DFT results

According to r2SCAN+rVV10, K4CaCl6 (space group R-3c) has a mean electron effective mass of 0.47 m_e.
At the DFT (r2SCAN) level, CaMg3Si3O10 (space group P-1) shows a nearest neighbours (Si–O) of 1.57 Å, a nearest neighbours (Mg–O) of 1.96 Å and a nearest neighbours (Ca–O) of 2.29 Å.
At the DFT (r2SCAN) level, Zr6In5Sn (space group Immm) shows a unscreened plasma energy of free electrons of 4.45 eV, a least unscreened plasma energy over polarisations of 3.55 eV, a lowest plasmon of 14.52 eV, a sunlight absorbed by an opaque piece of 46 %, a daylight through a 10 nm film of 28 % and a width of hyperbolic range of 0.00 eV.
At the DFT (r2SCAN) level, TiVS3 (space group R-3) shows a computed least direct gap of 0.23 eV.
At the DFT (r2SCAN) level, Na2CdSi2S6 (space group Cc) shows a volume of 23.4 Å³/atom.
According to DFT (r2SCAN), painite (CaAl9ZrO15(BO3)) has an electron density of states mass of 1.1 m_e, an effective density of conduction states at 300 K of 3e+19 per cm³, a distance to the next conduction band of 0.45 eV, a hole mass of 8.4 m_e, a hole density of states mass of 16 m_e and an effective density of valence states at 300 K of 1.6e+21 per cm³.
According to r2SCAN+rVV10, Na2LiBi (space group P63/mmc) has a mean electron effective mass of 0.09 m_e.
At the DFT (r2SCAN) level, Mo3ReBe8 (space group P3m1) shows a mean interband ε2 from 800 to 2500 nm of 39.
According to DFT (r2SCAN), CrMnSi2 (space group P21) has a plasma frequency of 2.50 eV, a rms Fermi velocity of 3.85 ×10⁵ m/s, a resistivity times mean free path of 31.5 ×10⁻¹⁶ Ω m², a lowest plasma frequency of 2.41 eV, a highest plasma frequency of 2.57 eV and a resistivity times mean free path along best axis of 29.9 ×10⁻¹⁶ Ω m².
At the DFT (r2SCAN) level, MnFe (space group P4/mmm) shows a mean interband ε2 from 800 to 2500 nm of 28.
At the DFT (r2SCAN) level, Y3PtZn3Ge2 (space group P-62m) shows an interband ε2 (0.5 eV) of 15, an interband ε2 (0.75 eV) of 31, an interband ε2 (1 eV) of 26, an interband ε2 (1.25 eV) of 22, an interband ε2 (1.5 eV) of 17 and an interband ε2 (2 eV) of 19.
At the DFT (r2SCAN) level, Ca2AuGa7 (space group P-4m2) shows a states at the Fermi level per eV per atom of its element (Ca 3d) of 0.18, a states at the Fermi level per eV per atom of its element (Au 5d) of 0.091, a states at the Fermi level per eV per atom of its element (Ga 4s) of 0.033 and a states at the Fermi level per eV per atom of its element (Ga 4p) of 0.18.
At the r2SCAN+U level, V4O3F9 (space group P1) shows an effective density of valence states at 300 K of 4.4e+20 per cm³, a distance to the next valence band of its spin of 0.03 eV and a distance to the valence top of the other spin of 0.05 eV.
At the DFT (r2SCAN) level, Zr4Fe3Al16 (space group P4/mmm) shows an elastic constant (C11) of 206 GPa, an elastic constant (C12) of 70.9 GPa, an elastic constant (C13) of 49.5 GPa, an elastic constant (C33) of 226 GPa, an elastic constant (C44) of 65.2 GPa and an elastic constant (C66) of 94.3 GPa.
According to r2SCAN shifted to the HSE06 gap, Cs2AuF6 (space group I4/mmm) has a computed onset above band gap of 0.03 eV, an onset of direct absorption at 10 per μm of 5.24 eV, a direct absorption at 589 nm of 0.00 per μm and an efficiency of an ideal solar cell 0.5 μm thick by direct absorption of 6.8 %.
According to DFT (r2SCAN), Ca3Co2Ga7 (space group Cmmm) has a nearest neighbours (Co–Ga) of 2.28 Å and a nearest neighbours (Ca–Ga) of 3.05 Å.
According to r2SCAN+rVV10, C20H16N2O8 (space group P-1) has a bulk modulus of 14 GPa.
According to DFT (r2SCAN), Mg2Rh3Sn2 (space group R-3m) has a resistivity times mean free path along worst axis of 23.1 ×10⁻¹⁶ Ω m².
According to r2SCAN shifted to the HSE06 gap+SOC, FrLiZnPo2 (space group I-4m2) has a refractive index at long wavelengths of 2.84, an electronic permittivity of 8.08, a refractive index at 589 nm of 3.02, a birefringence at long wavelengths of 0.119, a birefringence at 589 nm of 0.304 and an onset of direct absorption at 1 per μm of 0.72 eV.
According to hybrid DFT (HSE06), Cd2P6O17 (space group P21/c) has a computed band gap of 6.45 eV.
At the DFT (r2SCAN) level, LaY2Mg3RhIr2 (space group Amm2) shows a mean interband ε2 from 800 to 2500 nm of 41.
According to r2SCAN+rVV10, tellurium(II) bromide (space group P1) has an electron density of states mass of 2.1 m_e, an effective density of conduction states at 300 K of 7.4e+19 per cm³, a distance to the next conduction band of 0.12 eV, a hole mass of 1.4 m_e, a hole density of states mass of 2.2 m_e and an effective density of valence states at 300 K of 8.4e+19 per cm³.
According to DFT (r2SCAN), ScZn8 (space group I4/mmm) has an interband ε2 (3 eV) of 16 and an interband ε2 (5 eV) of 4.6.
At the r2SCAN+rVV10 shifted to the HSE06 gap level, Rb3Ac2BiSe6 (space group C2/m) shows an onset of direct absorption at 1 per μm of 3.63 eV, a computed onset above band gap of 0.13 eV, an onset of direct absorption at 10 per μm of 3.67 eV, a direct absorption at 589 nm of 0.00 per μm and an efficiency of an ideal solar cell 0.5 μm thick by direct absorption of 0.7 %.